Formula & Symmetry & Theory & Enthalpy of formation [eV atom⁻¹] \\
\hline
Ca2YO3 & Immm & r²SCAN & -3.13 \\